Compound, Symmetry, Case, measured, Method, Remark, Result
CuNiO2, C2/m, -, -, r2SCAN+U, -, crystal density 6.65 g/cm^3; E_hull (compound itself excluded from the hull) 31 meV per atom
AlY₃N₄, #36, -, -, DFT-r2SCAN, -, net magnetization 0.0 μB/atom
HfMnZn2, R3m, -, -, DFT-r2SCAN, -, formation enthalpy -0.2 eV/atom
SrY2NiO5, Pnma, -, -, "PET-OMat, harmonic, on a structure that the potential relaxed and DFT didn't", -, "MLIP-predicted lowest ω_opt(Γ) (< 0 if imaginary) -77 cm⁻¹; MLIP highest zone-center phonon frequency without the non-analytical correction 612 cm⁻¹; phonon ω_min over cell-doubling q (ML potential, < 0 if imaginary) -73 cm⁻¹; wavenumber of the largest imaginary mode from a machine-learned force field (written as negative, 0 if absent) -77 cm⁻¹; highest phonon frequency from a machine-learned interatomic potential 634 cm⁻¹"
Fe₄LuAs₂, #136, "double counting: fixed, bands: r2scan, kelvin: 600", -, r2SCAN+DMFT at 600 K with a fixed double counting, -, "proportion of states on the magnetic ions at the poorer edge of the DMFT band gap, defined as 0 if the gap is absent or set by a broad band 0.00 %"
FeRhO₆S, #2, -, -, r2SCAN+U+rVV10, -, cell volume per atom 11 Å³/atom
Ca₅MgFe₄C₁₄O₄₀, #2, -, -, DFT-r2SCAN, -, shear modulus G 14 GPa; E-modulus 36 GPa
Fe₄NaN₄, #87, -, -, DFT-r2SCAN, -, crystal density 4.93 g/cm^3; E_hull (compound itself excluded from the hull) -1 meV per atom; E_coh 4.49 eV/atom; total density of states (TDOS) at EF 0.14 per eV per atom
MnO2, I41/amd, -, "MnO2 (pyrolusite, P42/mnm): density 5.06 g/cm³ (single crystal)", r2SCAN+U, -, crystal density 4.71 g/cm^3; E_hull (compound itself excluded from the hull) 96 meV per atom
Pd₃Mn₂Mg, #12, -, -, DFT-r2SCAN, -, net magnetization 0.0 μB/atom
SnVAs₂, #12, -, -, r2SCAN+rVV10, -, crystal density 7.06 g/cm^3; E_hull (compound itself excluded from the hull) 82 meV per atom; E_coh 3.93 eV/atom; total density of states (TDOS) at EF 0.26 per eV per atom
MgAg4Bi2, P3, -, -, r2SCAN+rVV10, -, crystal density 8.38 g/cm^3; E_hull (compound itself excluded from the hull) 172 meV per atom; E_coh 2.70 eV/atom; total density of states (TDOS) at EF 0.22 per eV per atom
NiW₃, #57, -, -, DFT-r2SCAN, -, net magnetization 0.0 μB/atom
Re₂K₄OCl₁₀, #139, -, -, DFT-HSE06, -, calculated minimum direct energy gap 2.67 eV
Y₇B, #51, -, -, DFT-r2SCAN, the magnetic order is undecided, net magnetization 0.6 μB/atom
AuSe₃, #2, -, -, r2SCAN+rVV10, -, net magnetization 0.0 μB/atom
ErMn2Ge2, I4/mmm, -, -, DFT-r2SCAN, 4f moments left out, net moment per magnetic atom from an unconstrained noncollinear calculation 2.29 μ_B; magnetization allowing for noncollinear spins 0.61 T
Au₂Se₃, #11, no spin, Au2Se3 (amorphous): density 4.65 g/cm³, r2SCAN+rVV10, -, crystal density 8.82 g/cm^3; E_coh 3.19 eV/atom; total density of states (TDOS) at EF 0.086 per eV per atom
DyK₃F₆, #194, -, -, DFT-r2SCAN, 4f moments left out, net magnetization 0.0 μB/atom
Sc2Sn, Pnma, -, -, DFT-r2SCAN, -, cell volume per atom 24 Å³/atom
BaMg2In2N4, P42/m, -, -, DFT-r2SCAN, -, formation enthalpy -0.6 eV/atom
VTi₂Mn₂LiO₈, #96, -, -, r2SCAN+U, -, formation enthalpy -2.7 eV/atom
Tc₂LaBa₂O₆N, #139, -, -, DFT-r2SCAN, -, net magnetization 0.0 μB/atom
Co₂BaGeO₆, #2, -, -, r2SCAN+U, -, crystal density 5.40 g/cm^3; E_hull (compound itself excluded from the hull) 31 meV per atom
PtCr₆, #123, -, -, DFT-r2SCAN, -, net magnetization 0.1 μB/atom
TiAl₂AuS₅, #7, -, -, r2SCAN+rVV10, -, formation enthalpy -1.2 eV/atom
CrFe2NiB4, Pmma, -, -, DFT-r2SCAN, -, cell volume per atom 8 Å³/atom
V5Mn2Zn3, Pmma, -, -, DFT-r2SCAN, -, net magnetization 0.1 μB/atom
CuGe₂Sb₂, #166, -, -, r2SCAN+rVV10, -, crystal density 6.24 g/cm^3; E_hull (compound itself excluded from the hull) 47 meV per atom; E_coh 3.52 eV/atom; total density of states (TDOS) at EF 0.17 per eV per atom
Ga₃CsTe₈Cl₁₂, #1, start: HSE06, -, GW (G0W0@HSE06), -, calculated band-gap energy 2.0 eV
CuGaAlPN4, I-4, -, -, DFT-HSE06, -, calculated band-gap energy 3.0 eV
ordered HfTe₀.₅Se₀.₅, #187, (112̄4) slab, -, DFT-r2SCAN, -, surface energy per unit area 1.3 J/m2